{"formula": "NbTiSi4 (010)", "sg": "Amm2", "case": "7.0 Å film", "xc": "DFT (PBE)", "theoretical bandgap [eV]": 0.00}
{"formula": "SiSe2", "sg": "C2/c", "case": "iron-for-silicon substitution (Fe_Si), 1 in 12", "xc": "HSE06 hybrid DFT", "remark": "doubtful", "theoretical maximum gap around the Fermi energy [eV]": 1.210, "expt.": "undoped SiSe2 (phase not stated): band gap 2.4 eV"}
{"formula": "NiSi (100)", "sg": "Pmmn", "case": "5.9 Å film", "xc": "DFT (PBE)", "average DOS within approximately ±0.2 eV of the Fermi level [states/eV per atom]": 0.367}
{"formula": "SnNa8GeO6", "sg": "P1", "xc": "DFT (PBE)", "remark": "doubtful: it includes the strain energy of another functional's geometry", "formation energy per atom [eV/atom]": -1.41}
{"formula": "rock salt GaAs", "xc": "DFT (PBE)", "a [Å]": 5.394, "theoretical density [g/cc]": 6.120, "mean NN distance [Å]": 2.697, "mean interatomic distance between gallium and its 6 nearest neighbouring atoms [Å]": 2.697, "expt.": "GaAs (zincblende, F-43m): density 5.36 g/cm³"}
{"formula": "PtSnTe4", "sg": "P2/m", "case": "antimony-for-tin substitution (Sb_Sn), 1 in 4", "xc": "rev-vdW-DF2", "average DOS within approximately ±0.4 eV of the Fermi level [states/eV per atom]": 0.424}
{"formula": "TiHf2S3Se3", "sg": "P3m1", "case": "iodine-for-selenium substitution (I_Se) (site 1 of 3), 1 in 12", "xc": "DFT (PBEsol)", "remark": "doubtful: it includes the strain energy of another functional's geometry", "energy of substitution [eV]": -0.22}
{"formula": "Cu3Al", "sg": "Pmmn", "case": "(100) surface, 4.2 Å film", "xc": "r2SCAN meta-GGA", "γ_surf [J/m²]": 1.46}